Calculated properties

Q: What does PBEsol give for Na6S5O (space group P31m) (+3.6% equibiaxial strain in (0001), other strain components zero) (remark: doubtful)?
A: The distance from sodium to the furthest atom in its first coordination sphere is 3.518 Å.